Computed values

Crystal  Symmetry  Theory  Absolute ratio of negative- to positive-Grüneisen mode contributions to thermal expansion at room temperature (HSE06) [%]
As1 B2 P1  P-4m2  first-order quasi-harmonic phonons in HSE06 (with r2SCAN's k-mesh correction)  0.00